Computed values

Within HSE06, a neutral vacancy on the S sublattice (VS) in orthorhombic Ni3Rb2S4 (space group Fmmm, #69) (36-atom cell) is found to have a mean outward NN displacement Δr around the defect of 0.036 angstrom and a largest displacement of a host atom of 0.260 angstrom.
Within r2SCAN, a neutral S vacancy (next to 2 Ag, 1 Cr and 2 Ti) in AgCrTiS4 (space group P2) (28-atom cell) is found to have a mean outward NN displacement Δr around the defect of -0.370 angstrom and a largest displacement of a host atom of 1.906 angstrom.
A neutral Te vacancy (site 4 of 4) in InSb4Te7 (space group P-3m1) (36-atom cell) was studied in r2SCAN+D3(BJ), where its mean outward NN displacement Δr around the defect equals -0.178 angstrom and its largest displacement of a host atom equals 0.348 angstrom.
A neutral Ca-on-Sr antisite in SrCaMgPSb (space group Cc) (30-atom cell) was studied in r2SCAN, where its mean outward NN displacement Δr around the defect equals -0.044 angstrom and its largest displacement of a host atom equals 0.093 angstrom.
A neutral vacancy on the Na sublattice (VNa) in monoclinic Ga2Na2SSe3 (space group C2, #5) (48-atom cell) was studied in PBEsol, where its mean outward NN displacement Δr around the defect equals -0.201 angstrom and its largest displacement of a host atom equals 0.688 angstrom.
Within r2SCAN, a neutral vacancy on the Te sublattice (VTe) (4-fold site) in monoclinic CuScSrTe3 (space group P21/m, #11) (24-atom cell) is found to have a mean outward NN displacement Δr around the defect of -0.375 angstrom and a largest displacement of a host atom of 1.243 angstrom.
A neutral Ir-on-Sb antisite (4-fold site) in Sr2IrRh4Sb3 (space group P-4m2) (30-atom cell) was studied in r2SCAN, where its mean outward NN displacement Δr around the defect equals 0.031 angstrom and its largest displacement of a host atom equals 0.242 angstrom.
Within PBEsol, a neutral Cr-on-Pd antisite (next to 4 Cr and 8 Pd) in VCrPd6 (space group P4/mmm) (32-atom cell) is found to have a mean outward NN displacement Δr around the defect of -0.007 angstrom and a largest displacement of a host atom of 0.076 angstrom.
Neutral Bi on the P site (BiP) in monoclinic Bi3PS3 (space group P21/m, #11) (28-atom cell) was studied in r2SCAN, where its mean outward NN displacement Δr around the defect equals 0.149 angstrom and its largest displacement of a host atom equals 0.393 angstrom.
Within r2SCAN, neutral Co on the Ni site (CoNi) (site 3 of 3) in tetragonal Al6Ni3Co2Ru (space group I4mm, #107) (24-atom cell) is found to have a mean outward NN displacement Δr around the defect of -0.019 angstrom and a largest displacement of a host atom of 0.020 angstrom.
A neutral vacancy on the Cd sublattice (VCd) in hexagonal Cd3Ag3Mg2 (space group P-6m2, #187) (24-atom cell) was studied in r2SCAN, where its mean outward NN displacement Δr around the defect equals -0.055 angstrom and its largest displacement of a host atom equals 0.190 angstrom.
Neutral Cr on the Mn site (CrMn) in tetragonal Mn2CrSi (space group P4/mmm, #123) (32-atom cell) was studied in r2SCAN, where its mean outward NN displacement Δr around the defect equals 0.003 angstrom and its largest displacement of a host atom equals 0.026 angstrom.
Within r2SCAN, a neutral vacancy on the Os sublattice (VOs) in hexagonal OsScGe (space group P-62m, #189) (27-atom cell) is found to have a mean outward NN displacement Δr around the defect of -0.029 angstrom and a largest displacement of a host atom of 0.246 angstrom.
A neutral vacancy on the Pb sublattice (VPb) in hexagonal Pb3La5Se (space group P63/mcm, #193) (36-atom cell) was studied in r2SCAN, where its mean outward NN displacement Δr around the defect equals 0.019 angstrom and its largest displacement of a host atom equals 0.136 angstrom.
Within rVV10, neutral Se on the vanadium site (Se_V) in orthorhombic VMoSe4 (space group Pmma, #51) (24-atom cell) is found to have a mean outward NN displacement Δr around the defect of 0.173 angstrom and a largest displacement of a host atom of 0.233 angstrom.
Within r2SCAN+rVV10, a neutral vacancy on the Bi sublattice (VBi) (site 2 of 2) in rhombohedral SnGeBi2Te5 (space group R3m, #160) (36-atom cell) is found to have a mean outward NN displacement Δr around the defect of -0.056 angstrom and a largest displacement of a host atom of 0.188 angstrom.
Within r2SCAN, a neutral vacancy on the Ag sublattice (VAg) in tetragonal AgPd2Hf (space group P4/mmm, #123) (32-atom cell) is found to have a mean outward NN displacement Δr around the defect of -0.044 angstrom and a largest displacement of a host atom of 0.087 angstrom.
Within r2SCAN, a neutral Co-on-Rh antisite in RuRhCo (space group I4mm) (27-atom cell) is found to have a mean outward NN displacement Δr around the defect of -0.024 angstrom and a largest displacement of a host atom of 0.031 angstrom.
A neutral Ge vacancy (site 7 of 10) in Ge5Si2 (space group Cm) (42-atom cell) was studied in r2SCAN, where its mean outward NN displacement Δr around the defect equals -0.216 angstrom and its largest displacement of a host atom equals 0.276 angstrom.
Within r2SCAN, a neutral vacancy on the O sublattice (VO) (site 2 of 5) in trigonal ZnO (zinc oxide) (space group P3m1, #156) (30-atom cell) is found to have a mean outward NN displacement Δr around the defect of -0.196 angstrom and a largest displacement of a host atom of 0.277 angstrom.
A neutral vacancy on the Cd sublattice (VCd) (site 3 of 5) in orthorhombic ZnCd5Se5Te (space group Pmm2, #25) (24-atom cell) was studied in HSE06, where its mean outward NN displacement Δr around the defect equals -0.391 angstrom and its largest displacement of a host atom equals 1.199 angstrom.
Within r2SCAN, a neutral vacancy on the B sublattice (VB) in trigonal Pd8YCaB2 (space group P-31m, #162) (36-atom cell) is found to have a mean outward NN displacement Δr around the defect of -0.001 angstrom and a largest displacement of a host atom of 0.128 angstrom.
Within r2SCAN, a neutral vacancy on the B sublattice (VB) (site 3 of 4) in trigonal B4P3As (space group P3m1, #156) (32-atom cell) is found to have a mean outward NN displacement Δr around the defect of 0.017 angstrom and a largest displacement of a host atom of 0.040 angstrom.
Within r2SCAN, neutral Sb on the Au site (SbAu) in orthorhombic AuCs2Sb (space group Cmcm, #63) (32-atom cell) is found to have a mean outward NN displacement Δr around the defect of -0.078 angstrom and a largest displacement of a host atom of 0.482 angstrom.